DFT results

cubic SmN (samarium nitride) (space group No. 225) was studied in the free ion's multiplets, where its effective magnetic moment of the free f ion at 300 K equals 1.6 Bohr magnetons. CeP5 (space group P21/m) was studied in the free ion's multiplets, where its effective magnetic moment of the free f ion at 300 K equals 2.6 Bohr magnetons. trigonal LiYbCu$_{2}$P$_{2}$ (space group No. 164) was studied in the free ion's multiplets, where its effective magnetic moment of the free f ion at 300 K equals 4.5 Bohr magnetons. YbIrIn5 (space group P4/mmm) was studied in the free ion's multiplets, where its effective magnetic moment of the free f ion at 300 K equals 0.00 Bohr magnetons. Within the free ion's multiplets, tetragonal Ba$_{2}$NpS$_{6}$ (space group No. 119) is found to have an effective magnetic moment of the free f ion at 300 K of 3.8 Bohr magnetons. orthorhombic NdOs$_{2}$B$_{2}$ (space group No. 70) was studied in the free ion's multiplets, where its effective magnetic moment of the free f ion at 300 K equals 3.7 Bohr magnetons. Within the free ion's multiplets, orthorhombic EuCN$_{2}$ (europium carbodiimide) (space group No. 62) is found to have an effective magnetic moment of the free f ion at 300 K of 7.9 Bohr magnetons. Ruddlesden–Popper Nd$_{2}$Ti$_{2}$O$_{5}$S$_{2}$ was studied in the free ion's multiplets, where its effective magnetic moment of the free f ion at 300 K equals 3.7 Bohr magnetons. Within the free ion's multiplets, rhombohedral Ba$_{2}$SmTaO$_{6}$ (barium samarium tantalate) (space group No. 148) is found to have an effective magnetic moment of the free f ion at 300 K of 1.6 Bohr magnetons. cubic YbNiH$_{3}$ (space group No. 221) was studied in the free ion's multiplets, where its effective magnetic moment of the free f ion at 300 K equals 0.00 Bohr magnetons.